First-principles data

Calculations on Co4Ta5Te6 (space group P-3m1) with r2SCAN+rVV10 yield a heat of formation of -0.29 eV per atom.
With r2SCAN, we obtain for LiIrTe2 (space group P-3m1) a heat of formation of -0.60 eV per atom.
With r2SCAN, we obtain for Y4Fe3C3 (space group Pm-3n) a heat of formation of -0.23 eV per atom.
With r2SCAN, we obtain for NaCrSnO4 (space group Pm) a heat of formation of -2.04 eV per atom.
Calculations on NaOH·3H2O (space group Cm) with r2SCAN+rVV10 yield a heat of formation of -1.17 eV per atom.
With PBE, we obtain for La2Cu2I (space group P63/mmc) a heat of formation of -0.60 eV per atom.
Calculations on LiSrF3 (space group R-3c) with r2SCAN0 yield a heat of formation of -3.85 eV per atom.
Calculations on Ba2IrAuGe2 (space group P21) with PBE yield a heat of formation of -0.66 eV per atom.
Calculations on Nb5Si3 (space group I4/mcm) with r2SCAN yield a heat of formation of -0.69 eV per atom. Measurements on it find a formation enthalpy of -486 kJ/mol (298 K).
With r2SCAN, we obtain for Th(PO4)F (space group Pnma) a heat of formation of -3.44 eV per atom.
With PBE, we obtain for TiCuAl (space group Cmcm) a heat of formation of -0.33 eV per atom.
Calculations on V2Be3Ge (space group P63/mmc) with r2SCAN yield a heat of formation of -0.34 eV per atom.
With r2SCAN, we obtain for Cu2BeSiSe4 (space group Pc) a heat of formation of -0.51 eV per atom.
Calculations on ScRhIrSi2 (space group P4/nmm) with r2SCAN yield a heat of formation of -1.07 eV per atom.
Calculations on Ac2Cu2O5 (space group Pbam) with r2SCAN yield a heat of formation of -2.39 eV per atom.
Calculations on BeB2C2 (space group Imm2) with HSE06 yield a heat of formation of -0.09 eV per atom.